Computed values

α-cristobalite SiO2(101) surface with 4.9 single silanol groups per nm², band of the symmetric C-H stretch of CH3 bonded to O (2 modes per cell) at the reacting site after the step O-H* + SiPh(OMe)3 → O-SiPh(OMe)2* + MeOH, 1.6 nm² cell
functional: rev-vdW-DF2
remark: not checked against measurements; the product may have lower forms
absolute IR intensity A per cell (E-field perpendicular to the surface): 27 km/mol

otherwise H-covered Si(110), band of the Si-H stretch of SiH bonded to three Si (one mode per cell) at the reacting site before the step SiH3CH3(g) → SiH2CH3* + H* (at two bonded surface atoms (bare Si and bare Si)), 1.3 nm² cell
functional: r²SCAN+rVV10
remark: not checked against measurements; this method's intensities are noisy on Si and Ge, and weak ones by twofold or more
absolute IR intensity A per cell (E-field perpendicular to the surface): 7.1 km/mol